Simulation summary

## ordered Mg₀.₅Zn₀.₅Se (space group R3m)
optPBE-vdW results
electron effective mass: 0.13 m_e

## ZrMoS4 (space group Pm)
rVV10 results
volume: 20.3 Å³/atom